| compound | symmetry | functional | static second-harmonic d coefficient for like polarizations in the most favorable direction [pm/V] | d_powder(ω = 0) [pm/V] |
|---|---|---|---|---|
| monoclinic Ra3TiTa4O15 | No. 7 | r2SCAN, static, by perturbation theory | 10.97 | 6.40 |